{"compound": "H_i near the interface of nitrided SiO₂ with polar-face 4H-SiC", "system": "4.9 Å into the 4H-SiC from interface 1, the Si face, (0001), of 4H-SiC against nitrided SiO2, bonded to 1 C + 1 Si at charge +1, bonded to 2 Si at charge -1", "method": "hybrid DFT (HSE06)", "remark": "one site in one model; a metastable level; this method missed its lab check; includes rebonding", "Franck–Condon level for 0 → +1 above the valence band top of 4H-SiC [eV]": -0.22, "E(q = +1, geometry of q = 0) − E(q = +1, relaxed geometry) [eV]": 2.98, "mass-weighted atomic displacement on charge capture or emission, ΔQ (+1/0) [amu^½ Å]": 4.2}